Compound	Symmetry	Case	Functional	Result	experiment
Ca5Mg4N6	P21/c	-	HSE	calculated lowest direct bandgap 2.89 eV	-
Gd₂₄Ga₈O₄₇	Pm, monoclinic	-	r²SCAN	shear elastic modulus 61 GPa; elastic modulus (E) 159 GPa	-
HAsO₃	C2/c, monoclinic	-	rev-vdW-DF2	net magnetic moment μ 0.00 Bohr magnetons per atom	-
Ta₂W₂As	I4/mmm, tetragonal	-	r²SCAN	calculated energy band gap 0.00 eV	-
BiSc4IrSb4I30	P1	-	r2SCAN+rVV10	formation enthalpy -0.78 eV/atom	-
Mg6TiO8	C2	-	HSE	formation enthalpy -2.88 eV/atom	-
LuNpO4	I41/amd	-	HSE	atomic volume 12.2 Å³/atom	-
Cs2TlBiS3	P-1	-	r2SCAN+rVV10	atomic volume 35.8 Å³/atom	-
Ru₃IrGaGe₃ (02-21) surface	R3, rhombohedral	-	r²SCAN	surface energy 1.89 J/m2	-
Zn₂SeS	P-4m2, tetragonal	-	HSE	calculated lowest direct bandgap 2.81 eV; calculated band gap including spin-orbit coupling 2.71 eV	-
BaIr4As12	Im-3	-	r2SCAN+rVV10	bulk modulus B0 130 GPa	-
SnGe2O6	P42/mnm	-	HSE	calculated lowest direct bandgap 3.16 eV; calculated band gap including spin-orbit coupling 3.16 eV	-
CsKBiS2	Pc	-	r2SCAN+rVV10	shear elastic modulus 5 GPa; elastic modulus (E) 13 GPa	-
TiTaN2	P63/mmc	(10-10) surface	r²SCAN	surface energy 2.09 J/m2	-
Cr₃Be₃C (111) surface	Fd-3m, cubic	-	learned potential, on a structure that it relaxed and DFT didn't	machine-learning force field (MLFF) adsorption energy ΔE_ads of Cl at a geometry relaxed only with the MLFF -2.28 eV; adsorption energy of OH predicted by a machine-learned interatomic potential on its own optimized structure, with no DFT optimization -1.91 eV; MLIP adsorption energy of Cl relative to that of OH (MLIP-relaxed structure, no DFT relaxation) -0.38 eV	-
Cs2Ba3Ag3Au15	R3m	-	r2SCAN+rVV10	formation enthalpy -0.34 eV/atom	-
PbSc₂S₄	Pnma, orthorhombic	-	r²SCAN	crystallographic density Dx 4.65 g/cm^3; energy above the convex hull of competing phases -5 meV/atom; atomisation energy per atom 5.01 eV/atom	PbSc2S4 (orthorhombic): density = 4.711 g/cm³ (X-ray density)
Ta₃W₁₄In₂Se	Amm2, orthorhombic	-	r²SCAN	atomic volume 17.6 Å³/atom	-
Ba₃CaTi₄O₁₂	Im-3m, cubic	-	r²SCAN	atomic volume 12.4 Å³/atom	-
FeRh₂S₄	Fd-3m, cubic	-	r2SCAN+rVV10	atomic volume 17.1 Å³/atom	-
Cs₄TiO₄	P4₂/nmc, tetragonal	-	r²SCAN	crystallographic density Dx 4.91 g/cm^3; energy above the convex hull of competing phases 47 meV/atom; atomisation energy per atom 4.25 eV/atom	-
ZnP₂I	P2₁/c, monoclinic	silicon-for-phosphorus substitution	the study of a defect (r2SCAN+rVV10, along one configuration coordinate)	room-temperature spectral width of the acceptor emission 0.39 eV; defect electron-phonon coupling strength (Huang-Rhys S) 40.8	-
Li₄CaIn₂GeTe₄S₄	P-42m, tetragonal	-	r²SCAN	crystallographic density Dx 3.83 g/cm^3; energy above the convex hull of competing phases 68 meV/atom; atomisation energy per atom 3.40 eV/atom	-
ScCuSb	R3m	-	r²SCAN	atomic volume 20.2 Å³/atom	-